DFT results

We ran r²SCAN on gallium-site chromium (CrGa) in luzonite Ga3AlAs4 (#215) (alloy with ordered site occupancies) and found that its shortest Cr–As separation, defect charge -2 is 2.49 Å and its Cr displacement from the ideal lattice site, charge state -2 is 0.01 Å.